Simulation summary

crystal; space group; case; method; remark; result
Ge1 Pb5 Si1 Sn1; P222; -; PET-OMAD-S (machine-learned potential); -; volume 35.1 Å³ per atom
Ba3 O9 Sc2 Zr1; P-3m1; -; MACE-MPA-0 (machine-learned potential); -; "elastic constant C44 64.17 GPa; Poisson's ratio (Hill average) 0.306"
Al8 Ca3 Y1; P3m1; Na_Ca defect (next to 12 Al and 4 Ca), substituted fraction x = 1/9; HSE06; -; substitution energy 0.95 eV
As3 Ge1 Ir4 La2; P-4m2; Ga_Ge defect, substituted fraction x = 1/4; PBEsol; -; density of states within about 0.4 eV of the Fermi level 0.532 states/eV per atom
copper antimony disulphide (CuSbS2); P-1; neutral V_Sb defect, 32-atom supercell; r2SCAN; -; "mean outward shift of the defect site's first shell of neighbours -0.140 Å; largest shift of a host atom 0.871 Å"
La2Sc2In2O; I4/mmm; neutral O vacancy, 35-atom cell, from the pure elements; LDA; doubtful: it includes the strain energy of another functional's geometry; formation energy 6.79 eV
Mo1 S6 W2; P1; N_S defect (site 5 of 6), substituted fraction x = 1/24; rVV10; -; "calculated widest gap near the Fermi level 0.715 eV; calculated gap between filled and empty levels 0.000 eV"
K2 O4 Rb1 Re1; I-4; -; HSE06; -; calculated band gap 3.43 eV